Calculations on an F atom (in F5Mo; bonded to Mo; F-Mo 1.81 Å; one of 3 alike) of reacted MoF6 (split into F5Mo (on Hf and O) and F (on Hf)) on surface-fluorinated monoclinic HfO2(001) bearing 7.6 bridging fluorine atoms per square nanometer (adsorption density 0.95 nm⁻²) with r2SCAN ΔSCF on r2SCAN+rVV10 geometries (remark: not checked against measurements; one of several forms of this termination; the surface is metastable, as it has a lower form; other products may be lower) yield an initial-state part of the F 1s shift (relative to F bonded to Mo in gaseous MoF6) of 0.03 eV.
Calculations on an F atom (in ClF; bonded to Cl) of reacted ClF3 (split into ClF2 (on O and Zn) and F (on Zn)) on fluorinated wurtzite ZnO(10-10), with 11.9 F per nm² (coverage 0.75 per nm²) with r2SCAN ΔSCF on r2SCAN+rVV10 geometries (remark: not checked against measurements; the surface is metastable, as it has a lower form; other products may be lower) yield an initial-state part of the F 1s shift (relative to F bonded to Cl in gaseous ClF3, a mean over 3 such atoms) of 1.91 eV.